First-principles data

formula & space group & method & remark & formation energy from the elements [eV atom⁻¹] \\
\hline
CoFe7B4 & Amm2 & PET-OMat-S (machine-learned potential) & - & -0.30 \\
InSn2 & I4/mmm & PBEsol & - & 0.00 \\
RhAg3Cu4 & I4/mmm & r2SCAN & - & 0.10 \\
W4MoGe3 & I4/mcm & optPBE-vdW & - & 0.19 \\
Ni6CoSi7 & P4/mmm & r2SCAN & doubtful: it includes the strain energy of another functional's geometry & -0.26 \\
CAl4Cl6O & R3m & MS1 & doubtful: it includes the strain energy of another functional's geometry & -0.99 \\
Sr4ZnCdGe4O2S12 & P-4 & TM & doubtful: it includes the strain energy of another functional's geometry & -1.34 \\
ScCoBC & Pmm2 & r2SCAN & - & -0.35 \\